Within optB88-vdW, the (001) surface of IrRh2 [I41/amd] (22.8 Å film) (remark: doubtful: it includes the strain energy of another functional's geometry) is found to have a surface energy of 3.09 J/m2.
Within PET-OMAD-S (machine-learned potential), the (100) Mg5Pt3 surface [I4/mcm] (thickness t = 10.2 Å) is found to have a surface energy of 1.41 J/m2.
the (010) double perovskite MgNd2TiO6 surface (thickness t = 8.4 Å) was studied in rigid-ion Morse (force field), where its surface energy equals 1.41 J/m2.
Within LDA, the (0001) Ti2Pt3Zn2 surface [R-3m] (thickness t = 13.2 Å) (remark: doubtful: it includes the strain energy of another functional's geometry) is found to have a surface energy of 1.10 J/m2.
The (100) surface of Sc5GeTe4 [I4/m] (13.7 Å film) was studied in PET-OMat-S (machine-learned potential), where its surface energy equals 0.66 J/m2.
Within PBEsol, the (100) SrMgAgSn2 surface [I-4m2] (thickness t = 13.8 Å) is found to have a surface energy of 0.83 J/m2.
Within HISS, the (010) surface of AuGaS2 [Cc] (12.6 Å film) (remark: doubtful: it includes the strain energy of another functional's geometry) is found to have a surface energy of 0.30 J/m2.
the (100) BaTiNiAs2 surface [I-4m2] (thickness t = 12.0 Å) was studied in MS1 (remark: doubtful: it includes the strain energy of another functional's geometry), where its surface energy equals 1.04 J/m2.
Within r²SCAN+SOC, the (11-20) Mg4Pt2GaSi surface [P-6m2] (thickness t = 8.6 Å) (remark: doubtful: it includes the strain energy of another functional's geometry) is found to have a surface energy of 1.21 J/m2.
the (100) ordered CdS0.2Se0.8 surface [I-4m2] (thickness t = 8.5 Å) was studied in PET-MAD-S 1.6 (machine-learned potential), where its surface energy equals 0.37 J/m2.
The (110) surface of Ba2V2O7 [C2/m] (12.3 Å film) was studied in r2SCAN (remark: doubtful: the cells may differ in a second way, such as a distortion that only some of them made, so their differences needn't come from the stated change), where its surface energy equals 0.40 J/m2.
Within PET-MAD-S 1.6 (machine-learned potential), the (110) surface of TaRu2In [P4/mmm] (9.0 Å film) is found to have a surface energy of 2.31 J/m2.
Within PET-MAD-S 1.6 (machine-learned potential), the (10-11) V2Pd2C surface [R-3m] (thickness t = 4.9 Å) is found to have a surface energy of 2.10 J/m2.
Within HSE12, the (100) Ta2NiGe surface [P21/m] (thickness t = 9.6 Å) (remark: doubtful: it includes the strain energy of another functional's geometry) is found to have a surface energy of 2.66 J/m2.
the (010) La3In2Ga2 surface [C2/m] (thickness t = 10.4 Å) was studied in HSE06 (remark: doubtful: it includes the strain energy of another functional's geometry), where its surface energy equals 0.96 J/m2.
Within HSE06, the (100) surface of ZrMoSi [Pnma] (10.4 Å film) (remark: doubtful: it includes the strain energy of another functional's geometry) is found to have a surface energy of 3.16 J/m2.
the (100) Y3AsS2 surface [Immm] (thickness t = 7.9 Å) was studied in HSEsol (remark: doubtful: it includes the strain energy of another functional's geometry), where its surface energy equals 1.33 J/m2.
the (110) Au5AgZn4 surface [P4/mmm] (thickness t = 4.3 Å) was studied in PET-MAD-S 1.6 (machine-learned potential), where its surface energy equals 0.87 J/m2.
the (101) FeCo3Ga2 surface [P4/mmm] (thickness t = 8.1 Å) was studied in r2SCAN (remark: doubtful: the reference from which the result counts may be unsound), where its surface energy equals 2.50 J/m2.
Within PBEsol, the (100) NbVB surface [I4/mmm] (thickness t = 6.6 Å) is found to have a surface energy of 3.52 J/m2.
Within MACE-MPA-0 (machine-learned potential), the (11-20) ordered LiNbSe1.5S0.5 surface [P3m1] (thickness t = 8.6 Å) is found to have a surface energy of 0.93 J/m2.
The (010) surface of Pd5Te [C2/m] (7.9 Å film) was studied in vdW-DF-cx (remark: doubtful: it includes the strain energy of another functional's geometry), where its surface energy equals 1.86 J/m2.
Within HSEsol, the (11-20) VB3 surface [R-3m] (thickness t = 7.3 Å) (remark: doubtful: it includes the strain energy of another functional's geometry) is found to have a surface energy of 3.69 J/m2.
Within PET-OMat-S (machine-learned potential), the (100) Ta5Mo4 surface [I4/mmm] (thickness t = 4.8 Å) is found to have a surface energy of 3.12 J/m2.